Within r2SCAN+SOC, Ag2BaCdZn in F222 is found to have a DOS near E_F (about ±0.2 eV) of 0.476 states/eV per atom.
MoRh2 in Cmcm (using the MoPd2 cell parameters) was studied in optB88-vdW, where its DOS near E_F (about ±0.2 eV) equals 1.050 states/eV per atom.
Within hybrid DFT (HSE06), PtSrZn2 in R3m is found to have a DOS near E_F (about ±0.2 eV) of 0.425 states/eV per atom and a mean Fermi velocity ⟨v_F⟩ of 6.937 10⁵ m/s.
TiCoZn in Cmcm (on the lattice of ZrCoZn) was studied in DFT (PBEsol), where its DOS near E_F (about ±0.2 eV) equals 0.586 states/eV per atom.
Within DFT (PBEsol), Al3Cu2 in P-3m1 (uniaxial strain ε = +1% along [11-20]) is found to have a DOS near E_F (about ±0.2 eV) of 0.252 states/eV per atom, a strain energy of 0.625 meV per atom and a uniaxial stress σ (positive in tension) of 1.337 GPa.
Within hybrid DFT (HSE06), As2Mo in C2/m (biaxially strained by -1.6% in the (001) plane) is found to have a DOS near E_F (about ±0.2 eV) of 0.137 states/eV per atom, a strain energy of 9.479 meV per atom and an average in-plane stress (σ_xx + σ_yy)/2 (tensile > 0) of -5.960 GPa.
MoNb3Ru2 in Amm2 was studied in DFT (PBEsol), where its DOS near E_F (about ±0.2 eV) equals 0.836 states/eV per atom, its Voigt–Reuss–Hill shear modulus equals 92.94 GPa, its Young's modulus E in the Hill approximation equals 246.5 GPa, its intraband plasma frequency ω_p (isotropic average) equals 5.053 eV, its ρ_0λ averaged over transport directions equals 9.329 10⁻¹⁶ Ω m² and its isotropic Poisson ratio (VRH) equals 0.326.
rock-salt LaO in Fm-3m (biaxially strained by +1.5% in the (001) plane) was studied in DFT (LDA), where its DOS near E_F (about ±0.2 eV) equals 0.538 states/eV per atom, its mean Fermi velocity ⟨v_F⟩ equals 6.622 10⁵ m/s, its intraband plasma frequency ω_p (isotropic average) equals 6.404 eV, its Drude ħω_p (ab-plane component) equals 6.366 eV, its Drude ħω_p (c-axis component) equals 6.478 eV and its ρ_0λ averaged over transport directions equals 8.835 10⁻¹⁶ Ω m².